FeTiSb (Pnma, no. 62) by DFT-r2SCAN => calculated density 7.31 g/cc, E$_{compound}$ − E$_{competing}$ phases 113 meV/atom, E$_{coh}$ 4.23 eV/atom, DOS at the Fermi level 0.38 per eV per atom